Relaxed structures from a DFT study of S on Si's site at the perfect 60° dislocation in Si (Fd-3m)

They can include metastable forms and reference structures, such as a clean host or a free molecule. Learned potentials proposed many of the starting structures, and made any amorphous part.

The defect in the dipole's cell (SSi575), relaxed in r2SCAN:
576
Lattice="18.2425 -18.9558 -1.0481 21.6862 18.9558 0.6063 0 0 15.3992" pbc="T T T"
Si 23.825 -0.401 -0.18
Si 25.964 0.442 -0.192
Si 17.626 -2.762 -0.06
Si 19.834 -16.196 0.006
Si 22.114 -15.393 0.02
Si 22.26 -5.925 0.05
Si 15.476 -3.597 0.006
Si 22.107 -3.56 -0.033
Si 24.315 -2.739 -0.012
Si 15.495 -15.438 0.062
Si 15.643 -13.086 0.132
Si 22.279 -13.028 0.07
Si 17.848 -12.251 0.085
Si 24.55 -12.265 0.111
Si 17.891 -9.892 0.104
Si 24.596 -9.872 0.108
Si 20.102 -9.085 0.081
Si 13.497 -6.834 0.144
Si 20.049 -6.722 0.05
Si 26.843 -6.648 0.123
Si 15.64 -5.951 0.086
Si 29.098 -3.304 0.141
Si 11.293 -3.18 0.143
Si 13.54 -9.153 0.173
Si 26.851 -9.073 0.167
Si 29.095 -5.758 0.186
Si 11.339 -9.883 0.341
Si 31.539 -2.635 0.349
Si 10.888 -0.931 0.33
Si 32.238 -0.328 0.444
Si 9.122 -6.141 0.48
Si 38.805 -0.425 0.509
Si 34.515 0.389 0.512
Si 6.905 -6.779 0.603
Si 9.136 -3.855 0.588
Si 34.962 2.726 0.725
Si 4.978 -2.736 0.755
Si 30.8 3.84 0.893
Si 33.029 6.766 0.877
Si 5.431 -0.402 0.968
Si 7.704 0.316 1.036
Si 1.146 0.422 0.971
Si 30.813 6.127 1
Si 8.401 2.623 1.132
Si 28.592 9.871 1.139
Si 29.051 0.915 1.152
Si 28.644 3.163 1.339
Si 10.838 3.289 1.341
Si 10.836 5.741 1.296
Si 26.441 6.818 1.337
Si 13.076 9.054 1.314
Si 26.391 9.136 1.307
Si 24.294 13.073 1.347
Si 17.643 5.917 1.432
Si 24.301 5.931 1.395
Si 13.087 6.631 1.36
Si 19.877 6.601 1.439
S 19.832 9.082 1.397
Si 15.324 9.865 1.372
Si 22.109 9.913 1.376
Si 15.378 12.257 1.37
Si 22.07 12.26 1.395
Si 17.642 13.033 1.411
Si 24.444 15.428 1.417
Si 15.623 2.731 1.497
Si 22.313 2.748 1.544
Si 17.843 3.543 1.515
Si 24.464 3.579 1.475
Si 17.829 15.393 1.461
Si 20.11 16.192 1.474
Si 13.976 -0.453 1.675
Si 20.54 -0.413 1.729
Si 16.119 0.391 1.665
Si 22.717 0.404 1.738
Si 27.189 -0.292 1.756
Si 18.768 -15.397 1.942
Si 18.756 -3.568 1.881
Si 25.546 -3.496 1.946
Si 14.376 -2.806 1.926
Si 20.941 -2.761 1.87
Si 16.535 -16.242 1.965
Si 18.936 -13.038 2
Si 21.173 -12.234 1.995
Si 21.222 -9.867 2.005
Si 16.796 -9.099 2.035
Si 23.459 -9.077 2.023
Si 16.737 -6.745 2.011
Si 23.421 -6.698 1.986
Si 18.922 -5.929 1.967
Si 25.655 -5.881 2.024
Si 12.361 -3.905 2.047
Si 27.787 -2.608 2.002
Si 14.581 -12.266 2.065
Si 14.612 -9.929 2.094
Si 27.973 -9.923 2.112
Si 30.226 -6.622 2.135
Si 12.433 -6.188 2.121
Si 32.512 -5.882 2.245
Si 10.234 -9.163 2.304
Si 32.64 -3.497 2.281
Si 34.983 -2.765 2.346
Si 31.176 0.708 2.264
Si 10.226 -6.862 2.365
Si 35.512 -0.438 2.435
Si 8.115 -2.948 2.547
Si 37.777 0.379 2.452
Si 5.854 -5.956 2.55
Si 5.925 -3.628 2.648
Si 33.966 3.607 2.667
Si 10.841 -0.899 2.775
Si 31.76 2.933 2.759
Si 34.061 5.939 2.773
Si 2.193 -0.391 2.894
Si 4.474 0.417 2.935
Si 8.562 -0.665 2.956
Si 4.959 2.75 2.992
Si 29.719 6.829 2.976
Si 29.693 9.132 3.035
Si 7.301 3.471 3.059
Si 7.421 5.86 3.092
Si 27.553 6.048 3.244
Si 9.707 6.6 3.198
Si 11.959 9.902 3.222
Si 25.29 9.945 3.212
Si 12.145 2.621 3.322
Si 14.271 5.868 3.308
Si 23.197 6.718 3.32
Si 16.468 9.051 3.285
Si 23.115 9.068 3.311
Si 18.778 12.242 3.312
Si 25.33 12.27 3.26
Si 21.01 13.044 3.335
Si 25.563 2.796 3.419
Si 14.392 3.487 3.387
Si 21.175 3.549 3.447
Si 27.65 3.723 3.372
Si 21.014 5.916 3.384
Si 16.505 6.678 3.354
Si 18.678 9.89 3.397
Si 21.187 15.401 3.387
Si 23.425 16.232 3.371
Si 12.686 0.303 3.502
Si 18.993 2.746 3.467
Si 17.223 -0.424 3.632
Si 19.388 0.398 3.627
Si 23.929 -0.391 3.686
Si 26.096 0.487 3.685
Si 22.11 -3.554 3.817
Si 17.634 -2.768 3.796
Si 24.326 -2.739 3.841
Si 19.835 -16.194 3.856
Si 15.477 -15.437 3.897
Si 22.111 -15.387 3.868
Si 22.277 -13.024 3.919
Si 17.845 -12.253 3.933
Si 20.102 -9.084 3.929
Si 20.05 -6.719 3.897
Si 15.639 -5.957 3.941
Si 22.264 -5.921 3.898
Si 15.486 -3.602 3.852
Si 11.215 -3 3.857
Si 15.636 -13.082 3.969
Si 24.548 -12.262 3.958
Si 17.89 -9.892 3.953
Si 24.595 -9.871 3.956
Si 26.85 -9.073 4.016
Si 13.51 -6.874 4.048
Si 26.84 -6.649 3.972
Si 29.089 -5.762 4.032
Si 29.083 -3.312 3.983
Si 13.543 -9.185 4.052
Si 11.336 -9.908 4.196
Si 31.506 -2.642 4.188
Si 32.065 -0.306 4.206
Si 9.13 -6.096 4.316
Si 34.411 0.402 4.321
Si 6.913 -6.752 4.444
Si 9.127 -3.796 4.411
Si 38.816 -0.434 4.361
Si 5.005 -2.739 4.622
Si 34.934 2.727 4.558
Si 33.019 6.738 4.735
Si 1.136 0.425 4.813
Si 30.808 3.781 4.768
Si 5.529 -0.414 4.857
Si 30.804 6.081 4.862
Si 7.874 0.293 4.974
Si 8.431 2.627 4.992
Si 28.586 9.895 4.978
Si 26.425 6.86 5.131
Si 26.376 9.17 5.122
Si 10.853 3.295 5.2
Si 10.843 5.745 5.15
Si 24.299 5.939 5.245
Si 13.091 6.631 5.214
Si 13.091 9.053 5.16
Si 15.352 9.859 5.222
Si 22.048 9.888 5.24
Si 15.391 12.246 5.218
Si 24.301 13.074 5.212
Si 15.608 2.72 5.345
Si 28.722 2.984 5.325
Si 24.45 3.584 5.33
Si 17.667 5.9 5.289
Si 19.88 6.695 5.295
Si 19.853 9.054 5.258
Si 22.093 12.247 5.25
Si 17.662 12.997 5.259
Si 17.842 15.373 5.304
Si 24.462 15.428 5.281
Si 20.111 16.188 5.322
Si 22.304 2.749 5.388
Si 17.824 3.533 5.369
Si 13.84 -0.505 5.497
Si 16.008 0.373 5.5
Si 20.554 -0.416 5.561
Si 22.717 0.407 5.555
Si 18.761 -3.572 5.734
Si 20.944 -2.763 5.721
Si 27.251 -0.32 5.682
Si 16.518 -16.239 5.807
Si 18.759 -15.402 5.79
Si 18.93 -13.042 5.849
Si 21.169 -12.238 5.846
Si 23.418 -6.704 5.837
Si 18.929 -5.931 5.818
Si 12.287 -3.74 5.81
Si 25.543 -3.508 5.8
Si 14.374 -2.814 5.763
Si 14.598 -12.28 5.92
Si 21.219 -9.871 5.856
Si 16.8 -9.097 5.886
Si 23.458 -9.083 5.873
Si 16.745 -6.743 5.861
Si 12.383 -6.065 5.937
Si 25.652 -5.89 5.877
Si 27.79 -2.64 5.861
Si 14.628 -9.953 5.954
Si 27.98 -9.916 5.958
Si 30.23 -6.615 5.983
Si 10.233 -9.146 6.142
Si 32.517 -5.875 6.087
Si 32.642 -3.484 6.12
Si 10.215 -6.843 6.203
Si 34.986 -2.768 6.184
Si 35.472 -0.432 6.239
Si 31.375 0.651 6.224
Si 37.757 0.379 6.28
Si 5.875 -5.951 6.407
Si 8.179 -2.948 6.421
Si 29.096 0.883 6.407
Si 5.973 -3.619 6.513
Si 34.01 3.614 6.533
Si 31.82 2.934 6.633
Si 34.078 5.943 6.629
Si 2.17 -0.387 6.726
Si 4.434 0.428 6.745
Si 4.957 2.756 6.834
Si 29.708 6.849 6.814
Si 8.764 -0.723 6.915
Si 7.301 3.485 6.9
Si 7.421 5.87 6.938
Si 29.691 9.15 6.872
Si 9.709 6.607 7.046
Si 27.576 3.892 7.134
Si 27.502 6.175 7.059
Si 11.969 9.907 7.068
Si 25.322 9.918 7.087
Si 25.355 12.255 7.116
Si 12.148 2.59 7.181
Si 14.388 3.478 7.239
Si 14.277 5.862 7.159
Si 21.018 5.908 7.22
Si 16.509 6.68 7.199
Si 23.199 6.73 7.171
Si 16.477 9.058 7.157
Si 23.142 9.083 7.152
Si 18.706 9.858 7.171
Si 18.769 12.221 7.183
Si 21.002 13.032 7.183
Si 21.177 15.39 7.236
Si 23.409 16.234 7.213
Si 18.996 2.743 7.313
Si 25.564 2.792 7.256
Si 21.18 3.549 7.303
Si 17.22 -0.422 7.447
Si 12.749 0.276 7.426
Si 23.825 -0.404 7.521
Si 19.397 0.396 7.455
Si 25.963 0.442 7.509
Si 17.625 -2.764 7.639
Si 19.83 -16.199 7.706
Si 22.113 -15.397 7.72
Si 20.049 -6.723 7.75
Si 22.261 -5.926 7.749
Si 15.475 -3.599 7.706
Si 22.107 -3.561 7.668
Si 24.316 -2.741 7.689
Si 15.495 -15.439 7.761
Si 15.642 -13.086 7.831
Si 22.277 -13.03 7.769
Si 17.847 -12.252 7.785
Si 24.55 -12.267 7.811
Si 17.891 -9.892 7.804
Si 24.598 -9.874 7.808
Si 20.102 -9.085 7.78
Si 13.496 -6.835 7.843
Si 26.845 -6.648 7.823
Si 15.638 -5.952 7.785
Si 29.099 -3.306 7.841
Si 11.293 -3.18 7.843
Si 13.536 -9.153 7.872
Si 26.855 -9.073 7.867
Si 29.098 -5.76 7.886
Si 11.335 -9.883 8.039
Si 31.542 -2.638 8.048
Si 10.887 -0.931 8.03
Si 32.239 -0.33 8.143
Si 9.123 -6.141 8.18
Si 38.8 -0.428 8.208
Si 34.517 0.384 8.211
Si 6.906 -6.779 8.303
Si 9.136 -3.855 8.288
Si 34.963 2.722 8.424
Si 4.98 -2.737 8.455
Si 30.799 3.841 8.593
Si 33.027 6.766 8.577
Si 5.428 -0.403 8.667
Si 7.704 0.314 8.736
Si 1.145 0.417 8.671
Si 30.811 6.128 8.699
Si 8.399 2.622 8.832
Si 28.594 9.871 8.839
Si 29.05 0.915 8.852
Si 28.643 3.164 9.039
Si 10.839 3.289 9.041
Si 10.839 5.742 8.995
Si 26.438 6.821 9.036
Si 13.087 9.056 9.014
Si 26.395 9.139 9.007
Si 24.295 13.077 9.048
Si 17.674 5.905 9.132
Si 24.298 5.934 9.095
Si 13.09 6.632 9.059
Si 19.884 6.705 9.131
Si 19.837 9.067 9.099
Si 15.34 9.859 9.072
Si 22.042 9.883 9.075
Si 22.092 12.241 9.094
Si 15.389 12.252 9.07
Si 17.66 13.016 9.11
Si 24.447 15.428 9.117
Si 15.62 2.72 9.195
Si 22.313 2.745 9.243
Si 17.828 3.541 9.215
Si 24.461 3.582 9.174
Si 17.832 15.383 9.16
Si 20.111 16.187 9.173
Si 13.973 -0.46 9.374
Si 20.54 -0.415 9.428
Si 16.112 0.384 9.363
Si 22.717 0.403 9.437
Si 27.189 -0.293 9.456
Si 18.767 -15.399 9.643
Si 18.755 -3.57 9.58
Si 25.547 -3.498 9.646
Si 14.373 -2.811 9.626
Si 20.94 -2.762 9.57
Si 16.533 -16.243 9.666
Si 18.935 -13.039 9.699
Si 21.172 -12.235 9.695
Si 21.222 -9.868 9.704
Si 16.794 -9.1 9.734
Si 23.46 -9.078 9.722
Si 16.736 -6.746 9.71
Si 23.422 -6.699 9.686
Si 18.921 -5.93 9.667
Si 25.656 -5.882 9.724
Si 12.359 -3.908 9.747
Si 27.788 -2.608 9.702
Si 14.58 -12.267 9.764
Si 14.61 -9.929 9.792
Si 27.978 -9.922 9.813
Si 30.23 -6.623 9.836
Si 12.431 -6.191 9.821
Si 32.517 -5.885 9.943
Si 10.232 -9.164 10.005
Si 32.641 -3.5 9.983
Si 34.985 -2.773 10.047
Si 31.176 0.708 9.963
Si 10.224 -6.863 10.065
Si 35.509 -0.443 10.136
Si 8.117 -2.947 10.248
Si 37.776 0.376 10.154
Si 5.858 -5.955 10.251
Si 5.928 -3.627 10.349
Si 33.966 3.606 10.365
Si 10.841 -0.899 10.475
Si 31.759 2.934 10.458
Si 34.06 5.938 10.471
Si 2.191 -0.392 10.598
Si 4.474 0.415 10.637
Si 8.563 -0.665 10.657
Si 4.958 2.749 10.693
Si 29.717 6.829 10.676
Si 29.691 9.132 10.738
Si 7.301 3.47 10.759
Si 7.422 5.86 10.793
Si 27.551 6.05 10.942
Si 9.709 6.6 10.897
Si 11.967 9.901 10.922
Si 25.306 9.943 10.924
Si 12.145 2.621 11.021
Si 14.28 5.87 11.005
Si 16.513 6.685 11.04
Si 23.19 6.728 11.017
Si 16.479 9.063 11.007
Si 23.137 9.082 10.986
Si 18.709 9.861 11.025
Si 18.773 12.225 11.032
Si 25.337 12.27 10.958
Si 21.008 13.035 11.027
Si 25.562 2.796 11.116
Si 14.392 3.488 11.083
Si 21.175 3.555 11.147
Si 27.649 3.725 11.071
Si 21.009 5.913 11.057
Si 21.185 15.393 11.088
Si 23.424 16.229 11.072
Si 12.686 0.302 11.201
Si 18.993 2.744 11.16
Si 17.221 -0.426 11.33
Si 19.385 0.397 11.324
Si 23.928 -0.389 11.385
Si 26.096 0.488 11.384
Si 22.11 -3.554 11.515
Si 17.633 -2.769 11.495
Si 24.325 -2.738 11.541
Si 19.835 -16.194 11.557
Si 15.477 -15.437 11.598
Si 22.112 -15.387 11.57
Si 22.277 -13.023 11.619
Si 17.845 -12.253 11.633
Si 20.102 -9.084 11.628
Si 20.05 -6.719 11.596
Si 15.638 -5.959 11.64
Si 22.264 -5.921 11.597
Si 15.486 -3.604 11.551
Si 11.215 -3 11.557
Si 15.636 -13.082 11.669
Si 24.549 -12.261 11.658
Si 17.889 -9.892 11.652
Si 24.595 -9.871 11.656
Si 26.85 -9.073 11.716
Si 13.509 -6.875 11.748
Si 26.84 -6.65 11.672
Si 29.089 -5.762 11.731
Si 29.083 -3.312 11.682
Si 13.543 -9.186 11.751
Si 11.336 -9.908 11.895
Si 31.506 -2.642 11.888
Si 32.066 -0.306 11.905
Si 9.13 -6.095 12.018
Si 34.411 0.402 12.022
Si 6.914 -6.752 12.145
Si 9.128 -3.796 12.112
Si 38.816 -0.433 12.065
Si 5.005 -2.739 12.323
Si 34.934 2.727 12.258
Si 33.019 6.738 12.435
Si 1.136 0.426 12.517
Si 30.809 3.781 12.468
Si 5.529 -0.414 12.56
Si 30.804 6.081 12.561
Si 7.874 0.293 12.674
Si 8.432 2.628 12.693
Si 28.59 9.895 12.688
Si 26.426 6.861 12.832
Si 26.381 9.172 12.829
Si 10.854 3.296 12.9
Si 10.844 5.746 12.85
Si 24.3 5.941 12.933
Si 13.092 6.631 12.908
Si 13.091 9.053 12.87
Si 19.853 9.059 12.943
Si 15.352 9.86 12.925
Si 22.049 9.888 12.914
Si 15.39 12.247 12.926
Si 22.093 12.247 12.944
Si 24.301 13.075 12.908
Si 15.608 2.721 13.041
Si 28.722 2.984 13.024
Si 24.452 3.586 13.029
Si 17.667 5.901 12.978
Si 19.878 6.699 12.975
Si 17.661 13.002 12.959
Si 17.842 15.376 13.016
Si 24.462 15.429 12.983
Si 20.112 16.189 13.021
Si 22.303 2.758 13.086
Si 17.824 3.534 13.062
Si 13.841 -0.505 13.197
Si 16.008 0.373 13.198
Si 20.553 -0.414 13.258
Si 22.715 0.411 13.254
Si 18.761 -3.571 13.433
Si 20.944 -2.762 13.42
Si 27.251 -0.319 13.38
Si 16.52 -16.238 13.507
Si 18.76 -15.4 13.491
Si 18.931 -13.041 13.549
Si 21.17 -12.237 13.546
Si 23.417 -6.703 13.536
Si 18.929 -5.93 13.518
Si 12.287 -3.739 13.51
Si 25.542 -3.507 13.499
Si 14.375 -2.813 13.463
Si 14.599 -12.28 13.62
Si 21.218 -9.87 13.555
Si 16.801 -9.097 13.585
Si 23.457 -9.082 13.573
Si 16.745 -6.742 13.561
Si 12.384 -6.065 13.637
Si 25.652 -5.889 13.577
Si 27.789 -2.639 13.56
Si 14.629 -9.953 13.653
Si 27.974 -9.917 13.66
Si 30.226 -6.615 13.684
Si 10.238 -9.146 13.844
Si 32.511 -5.871 13.786
Si 32.64 -3.481 13.821
Si 10.216 -6.842 13.904
Si 34.983 -2.76 13.887
Si 35.474 -0.426 13.942
Si 31.375 0.651 13.923
Si 37.757 0.382 13.982
Si 5.873 -5.951 14.108
Si 8.178 -2.948 14.122
Si 29.096 0.883 14.106
Si 5.971 -3.619 14.214
Si 34.01 3.615 14.232
Si 31.821 2.934 14.332
Si 34.078 5.944 14.328
Si 2.173 -0.385 14.429
Si 4.434 0.431 14.447
Si 4.96 2.756 14.535
Si 29.71 6.849 14.515
Si 8.764 -0.722 14.615
Si 7.302 3.487 14.6
Si 7.421 5.871 14.638
Si 29.697 9.149 14.575
Si 9.707 6.607 14.746
Si 27.578 3.892 14.834
Si 27.504 6.175 14.757
Si 23.125 9.071 14.827
Si 11.96 9.907 14.768
Si 18.676 9.903 14.797
Si 25.313 9.92 14.796
Si 25.35 12.256 14.813
Si 12.149 2.59 14.881
Si 14.39 3.478 14.937
Si 14.269 5.862 14.856
Si 21.02 5.923 14.897
Si 16.503 6.676 14.886
Si 23.207 6.724 14.868
Si 16.47 9.051 14.878
Si 18.772 12.248 14.901
Si 21.006 13.043 14.874
Si 21.18 15.399 14.937
Si 23.409 16.239 14.913
Si 18.995 2.746 15.006
Si 25.566 2.793 14.954
Si 21.175 3.554 15.008
Si 17.221 -0.419 15.146
Si 12.75 0.277 15.126
Si 19.399 0.397 15.154
